DFT-r2SCAN gives ordered Mg0.4Cd0.6Te (I-4m2, no. 119) (under uniaxial strain of +1.6% in the [100] direction) (remark: without LO-TO splitting) a highest Γ-point phonon frequency of 274 cm^-1.

DFT-PBEsol gives ST12 germanium ((001) in-plane biaxial strain of -1.5%) (remark: doubtful) a direction-averaged optical dielectric constant of 35.83 and a polarization-averaged long-wavelength refractive index of 5.986. As measured, unstrained Ge (diamond, Fd-3m) has an electronic permittivity of 16.2 and a refractive index of 4 (298 K).

MGGAC gives Ga4BAs5 (I-4m2, no. 119) a hole effective mass m_h* harmonically averaged over directions of 0.215 m₀.

DFT-PBEsol predicts that HfZr2Ti6CN2 (Cm, no. 8) has a heat of formation of -0.9 eV per atom.

DFT-PBEsol gives HfNbInC (P-3m1, no. 164) (remark: without LO-TO splitting) a highest Γ-point phonon frequency of 632 cm^-1.

WC gives Na2Fe2OS2 (I4/mmm) a density of states within about 0.2 eV of the Fermi energy of 0.550 states/eV per atom, a spin polarization ratio near the Fermi energy of -55.70 % and a largest local magnetic moment (spin contribution) of 3.433 Bohr magnetons.

HISS gives KRbLaYTe2S2 (P2/m, no. 10) an atomic volume of 34 A^3/atom.

DFT-PBEsol predicts that Hf2TiAlC4 (Pmmm, no. 47) (remark: without LO-TO splitting) has a highest Γ-point phonon frequency of 716 cm^-1.